Simulation summary

crystal; symmetry; system; theory; remark; result
near-interfacial As vacancy in the Al2O3/GaAs(001) heterostructure (Ga-terminated substrate); -; 7.6 Å into the GaAs from interface 1, the upper cation-terminated (001) face of GaAs against Al2O3, at a site bonded to 4 Ga, Fermi level at the VBM of GaAs, against grey As; HSE06; "one site in one model; not checked against measurements"; "formation energy of the defect with charge q = +3 3.24 eV; formation energy of the defect with charge q = +2 3.27 eV; formation energy of the defect with charge q = +1 2.94 eV; formation energy of the defect with charge q = 0 3.68 eV; formation energy of the defect with charge q = -1 4.28 eV"
reactant complex of the gas-phase reaction Hf(N(CH3)2)4 + C6H5OH → Hf(OC6H5)(N(CH3)2)3 + HN(CH3)2; -; "singlet; second reactant: a molecular model of a phenolic hydroxyl; surface modeled: an oxidised carbon mask, or a resist"; ωB97X-D3(BJ); -; "interatomic distance R(Hf-N) for the bond cleaved during the reaction 2.11 Å; Mayer bond order of the Hf–N bond broken in the reaction 0.81; interatomic distance R(H-O) for the bond cleaved during the reaction 1.00 Å; Mayer bond order of the H–O bond broken in the reaction 0.88; r(Hf–O) for the bond made in the reaction 3.46 Å; Mayer bond order (MBO) of the Hf–O bond created during the reaction 0.08"
5-layer MoSe2 film with stacking AbA BcB CaC BcB AbA, lettered from the bottom; -; site letters run upward through the stack, cations lowercase and anions uppercase; optB86b-vdW; "not checked against measurements; sensitive to the choice of valence shells"; interlayer binding energy per interface 24.98 meV/Å²
bare Si(111), with adatoms and rest atoms (2×2); -; O atom (bonded to H and C, and to Si of the surface) of intact adsorbed EtOH, coverage 0.65 per nm²; PBEsol ΔSCF on r2SCAN+rVV10 geometries; "not checked against measurements; the real surface's full reconstruction is left out"; core-level O 1s binding-energy shift relative to O bonded to H and C in gaseous EtOH 0.65 eV
Mg/Ge co-substituted AlN in the layered hexagonal phase, kept flat, with cation-site fractions of 25% and 25%, respectively; -; unstressed, disorder represented by a single Al24Mg12Ge12N48 quasirandom cell; r2SCAN+rVV10; -; "effective coordination number (ECN) of N 4.3; mean interatomic distance from N to its bonded neighbors 1.965 Å"
amorphous Ga-Zn oxide (Ga:Zn = 1:5); -; O atom (bonded to 1 Ga and 2 Zn at 1.83 to 1.98 Å) (the higher in coupling of 2 such), defect-free, quenched sample 5; r2SCAN with semicore states; "such values missed their lab check; a learned potential made the glass; the sign means little, as η is near 1"; ¹⁷O quadrupolar coupling constant C_Q 4.39 MHz
baddeleyite-type hafnium oxide; -; Sc-Sc pair (Sc_Hf–Sc_Hf), charge -1, spin 1/2, about C1 symmetry, nucleus: Sc with 7 O at 2.06 to 2.33 Å, part of the defect, 2.17 Å from the atom with the most spin; PBEsol on HSE06 geometries; "not checked against measurements; this charge is never the stable one"; eQV_zz/h at the ⁴⁵Sc nucleus -9.28 MHz
SiO2(10-10) face of α-quartz with a vicinal silanol density of 7.6 per nm²; -; reaction O-H* + AlMe3 → O-AlMe2* + CH4 (first ligand exchange), 1.31 nm² simulation cell; r2SCAN+rVV10; -; "transition-state Bader charge of the reacting H atom 0.47 e; transition-state Bader charge of the reacting Al atom 2.43 e; transition-state Bader charge of the reacting C atom -0.66 e"
alpha-alumina; -; Hg replacing Al, total magnetic moment 1 μB for q = +2 and 2 μB for q = +1; HSE06 + one-dimensional multiphonon theory; "other routes probably dominate; depends on where the coupling is taken; such values missed their lab check badly, and real capture can be far faster"; "hole capture cross-section σ_p at 300 K via direct multiphonon emission, defect charge q = +1 before capture 3.9e-22 cm²; hole capture cross-section σ_p at 150 K via direct multiphonon emission, defect charge q = +1 before capture 3.6e-23 cm²; hole capture cross-section σ_p at 450 K via direct multiphonon emission, defect charge q = +1 before capture 1.4e-21 cm²; C_p (300 K, direct multiphonon capture, defect charge q = +1 before capture) 3.1e-15 cm³/s; activation energy of the hole capture cross section near 300 K for charge state +1 0.09 eV"
tetragonal strontium titanate; -; vacant Ti site, net spin moment: 0 μB for charge 0, 1 μB for charge -1, metastable defect configuration for charge 0; HSE06; "a lower electronic state was found; one charge is never the lowest (negative U); one charge would lose its carrier to a band; depends on the cell's size; may include a distortion of the host itself"; "offset ΔQ of the potential energy curve minima for charge states 0 and -1 4.15 amu^½ Å; largest atomic displacement between the 0 and -1 charge states 0.56 Å"
a-GaZnO (Ga:Zn = 2:1); -; "Ga atom (with a share of the trapped electrons; neighbours O at 1.86, 1.95 and 2.01 Å; nearest metal Zn at 2.42 Å; 1.7 Å from the defect) at an O vacancy with one H 2.3 Å away (charge -1; as H on metal; the missing O was bonded to 2 Ga and 1 Zn; the metals nearest to the vacant site are Zn at 1.2 Å, Ga at 1.7 Å, Ga at 2.5 Å, Ga at 3.0 Å and Ga at 3.1 Å)"; HSE06 on r2SCAN geometries; "such values missed their lab check; a learned potential made the glass; metals trap two of the electrons"; "⁷¹Ga quadrupolar coupling constant C_Q -34.8 MHz; quadrupolar asymmetry parameter η_Q 0.29"
CH2CH* → C2H2* + H* on Rh(100); -; -; optB88-vdW//rev-vdW-DF2; not checked against measurements; reaction energy for separately adsorbed reactants and products -0.59 eV
Si–Ge bond oxidation in Si(GeH3)(OH)2-GeH3 (SiGe model cluster) by aqueous HO2⁻; -; no additional explicit water molecules, 1 M etchant, stepwise oxidation; ωB97M-V/SMD//B3LYP-D4; "this method missed its lab check; with so few waters the barrier may be far off; ωB97M-V's barriers for Ge and SiGe are far above those from measured etch rates"; "gas-phase ΔE_el part of the activation Gibbs energy at 25 °C 17.9 kJ mol⁻¹; solvation part of ΔG_act (continuum model, T = 25 °C) 7.8 kJ mol⁻¹; zero-point energy contribution to the Gibbs free energy of activation at 25 °C 0.6 kJ mol⁻¹; thermal contribution to the activation enthalpy (excluding zero-point energy) at 25 °C -2.5 kJ mol⁻¹; entropic component of the activation free energy (−TΔS, 25 °C) 6.8 kJ mol⁻¹"
pristine (111) facet of Pd; -; ordered monolayer of the carboxylic acid C11H5F17O2 (R-COOH → RCOO* + ½ H2, R = 1H,1H,2H,2H-perfluorodecyl), Γ = 3.81 molecules nm⁻², 1/cell; BEEF-vdW on rev-vdW-DF2 geometries; "this kind of calculation missed its lab check; r2SCAN+rVV10's magnetism here may be an artefact; such changes were mostly too negative"; Φ_coated − Φ_uncoated 1.06 eV
the reaction Zr(CH3O)(MeCp)2(CH3)* → Zr(cyclo[C(CH2)CHCHCHCH])(CH3O)(MeCp)(CH3)* + H* on Al-terminated D023-ZrAl3(110); -; -; r2SCAN+rVV10//rev-vdW-DF2; the same calculation in rev-vdW-DF2 missed its lab check; "activation barrier relative to the adsorbed reactant 1.63 eV; E_TS relative to the gas-phase reactant 0.21 eV"
InAs; F-43m; under a constant hydrostatic pressure of 8 GPa, in tension along [100], other stresses relaxed, stress and strain counted from the hydrostatic state; PBEsol; past the first instability in r2SCAN; "tensile Cauchy stress σ at a strain of 20% 12.6 GPa; tensile Cauchy stress σ at a strain of 22.5% 13.6 GPa; tensile Cauchy stress σ at a strain of 25% 14.2 GPa; tensile Cauchy stress σ at a strain of 26.5% 14.5 GPa; tensile Cauchy stress σ at a strain of 27.5% 14.4 GPa; tensile Cauchy stress σ at a strain of 28.7% 13.9 GPa"
hexagonal lanthanum oxide; P-3m1, #164; Ge-Ge pair (Ge_La–Ge_La), -2 charge state, on the oxygen site with 4 lanthanum neighbors between 2.37 and 2.45 Å; r2SCAN; such values missed their lab check, which had only other elements; "La 3d initial-state CLS (binding-energy scale, perfect-crystal reference) of one atom at a distance of 2.2 Å from the defect centre -0.11 eV; La 3d initial-state CLS (binding-energy scale, perfect-crystal reference) of one atom at a distance of 3.3 Å from the defect centre -0.07 eV; initial-state ΔE_B(La 3d), defective minus perfect crystal, for a single atom 3.6 Å from the defect centre (lower signed value of 2 site types there) -0.22 eV; La 3d BE shift vs. defect-free bulk in the initial-state approximation (single atom 3.6 Å from the defect centre, higher-valued of 2 environments at this distance) 0.01 eV; La 3d initial-state CLS (binding-energy scale, perfect-crystal reference) of one atom at a distance of 4.9 Å from the defect centre -0.16 eV; La 3d initial-state CLS (binding-energy scale, perfect-crystal reference) of one atom at a distance of 5.9 Å from the defect centre -0.39 eV"
Cl/Cu(100) at a coverage of 1.0 atoms/nm²; -; recoil ejection of CuCl from the surface, single trajectory, E_recoil = 5.193 eV, whole-group kick of CuCl (shared ligands counted) outward along the surface normal, 8 Cu-Cu + 3 Cl-Cu anchoring bonds, Cu depth 1.67 Å below the highest atom, 1.01 nm² cell at 0 K; r2SCAN molecular dynamics; -; "out-of-plane translational kinetic energy of the CuCl group at time 16.71 fs 4.56 eV; out-of-plane translational kinetic energy of the CuCl group at time 34.89 fs 3.55 eV; out-of-plane translational kinetic energy of the CuCl group at time 54.19 fs 2.69 eV; out-of-plane translational kinetic energy of the CuCl group at time 80.81 fs 1.88 eV; out-of-plane translational kinetic energy of the CuCl group at time 107.09 fs 1.32 eV; out-of-plane translational kinetic energy of the CuCl group at time 142.27 fs 0.80 eV"
amorphous InGaZnO_x (In/Ga/Zn molar ratio 1/2/1); -; O atom (bonded to 1 Ga and 2 Zn at 1.82 to 1.93 Å) (the higher in coupling of 2 such), non-defective cell, melt-quench realization 6; LAK on r2SCAN geometries; "such values missed their lab check; a learned potential made the glass"; ¹⁷O quadrupolar coupling constant C_Q 5.35 MHz
Al on In's site with added F near the interface of amorphous HfO2 on amorphous In2O3; -; 0.3 Å into the amorphous In2O3 from interface 1; HISS; "one site in one model; the passivant doesn't stay bonded at the defect; includes a wider rearrangement of the stack; its depth differs with its charge; not checked against measurements"; detachment energy of fluorine as a free atom when the Fermi level lies at the valence band edge of amorphous In2O3 2.83 eV
Si dangling bond (backed by two Si and one O) with Al in place of the Si near the interface of SiO2 on Si0.75Ge0.25(001) strained to Si; -; at a depth of 0.8 Å in the Si0.75Ge0.25 from interface 2; HISS; "one site in one model; shallow levels aren't counted"; charge state stable throughout the band gap of Si0.75Ge0.25 0.00 e
adsorbed Al(CH3)2 on Al3Sc(111) (mixed Al/Sc termination, N(CH3)2 precoverage 4.3 nm⁻²); -; periodic surface cell of 1.16 square nanometres; rev-vdW-DF2; -; "q_ads (Bader) 0.32 e; work function change upon adsorption, ΔΦ 0.08 eV; highest adsorbate normal-mode frequency (harmonic approximation) 3044 cm-1"
pristine Ir(111) slab; -; band of the skeletal bend at Ti bonded to three Ir and three N (one mode per cell) at the reacting site after the step Ti(NMe2)4 → Ti(NMe2)3* + NMe2*, slab model with a cell area of 1.0 nm²; rev-vdW-DF2; "such values missed their lab check in r2SCAN+rVV10; the product may have lower forms"; harmonic vibrational frequency 321 cm-1
near-surface outward diffusion of atomic F in the Si-terminated NiSi2(111) slab; -; surface coverage of 9.8 F atoms per nm², 5 per supercell, most weakly adsorbed atom going from its most favorable site no deeper than 2.58 Å to its most favorable surface site, the rest left on the surface; RPBE on rescaled rev-vdW-DF2 geometries; "not checked against measurements; the saddle leads to a state with another adatom moved; not the effective barrier, as the route passes a lower minimum that would trap the atom"; energy of the saddle point relative to the starting site, without zero-point energy 0.00 eV
gas-phase protolysis MoO2(acac)2 + H2O2 → MoO2(acac)(OOH) + Hacac; -; Hacac: acetylacetone (enol), acac: acetylacetonate; PBE0-D3(BJ)//ωB97X-D3(BJ); the same calculation in ωB97M-V missed its lab check on transition metals' reaction enthalpies; reaction enthalpy ΔH_r (298 K) 21.7 kJ mol⁻¹
HfZrO4; Pc; W on Hf's site next to interstitial H, net spin 1 μB at charge 0 and 2 μB at charge -1, in a metastable form at charge 0; HISS; such barriers missed their lab check, and real ones can be far lower; "height of the crossing point above the initial-state minimum in the configuration coordinate diagram, electron capture at q = 0 0.16 eV; nonradiative electron capture barrier in the Marcus approximation, charge state 0 before capture 0.17 eV"
rutile (titanium dioxide); -; Ta replacing Ti, charge 0, spin 1/2, about C2v symmetry, nucleus: Ti with 6 O at 1.86 to 2.03 Å, 2.86 Å from the atom with the most spin, the lower in isotropic coupling's size of 2 such; DD-PBE0 on HSE06 geometries; "not checked against measurements; the defect's images may have set the spin's place"; e²qQ/h of ⁴⁷Ti 22.4 MHz
ZrN; Fm-3m; Ga migration by the vacancy mechanism, on N's site, paired with a vacancy of N; optB86b-vdW on r2SCAN geometries; the same calculation in r2SCAN missed its lab check; extrinsic diffusion activation energy (fixed vacancy concentration) 3.06 eV
B-doped rutile TiO2 (3 B on Ti sites and 1 on interstitial sites per 12 f.u.); -; energetically most favorable arrangement found, no external stress, P1 space group, axes of the rutile parent cell with a ≤ b, single-domain fixed-cell response at 0 K; LDA; "the same calculation in r2SCAN+rVV10 missed its lab check; the rutile cell is partly reconstructed; the rutile cell can't hold a distortion that may lower it; the cell is polar, so this may be a frozen ferroelectric's response; undoped rutile TiO2 comes out much too soft"; "mean static relative permittivity 44.1; a-axis static dielectric constant 52.0; b-axis static dielectric constant 44.8; c-axis static dielectric constant 35.7"
gas-phase reaction SiH3N(CH3)2 + CH3CH2OH → SiH2(N(CH3)2)(OCH2CH3) + H2; -; -; ωB97M-V//ωB97X-D3(BJ); this method missed its lab check on activation energies; activation enthalpy at 298 K relative to the separated reactants on the singlet surface 107.1 kJ mol⁻¹
gaseous NiOCl; -; name: chlorooxonickel; G0W0@ωB97X-D3(BJ)//ωB97X-D3(BJ); not checked against measurements; "binding energy of occupied level 1 counted down from the HOMO, degenerate levels counted once 11.4 eV; binding energy of occupied level 2 counted down from the HOMO, degenerate levels counted once 11.5 eV; binding energy of occupied level 3 counted down from the HOMO, degenerate levels counted once 11.5 eV; binding energy of occupied level 4 counted down from the HOMO, degenerate levels counted once 12.0 eV; binding energy of occupied level 5 counted down from the HOMO, degenerate levels counted once 12.1 eV; binding energy of occupied level 6 counted down from the HOMO, degenerate levels counted once 12.6 eV"
luzonite Ga0.75Al0.25As; -; Ru interstitial defect, alloy with an ordered atomic arrangement; DD-RSH-CAM; "a lower state may be missing; this method missed its lab check on levels"; luminescence band width at 300 K for capture of an electron by the defect with charge +1 0.24 eV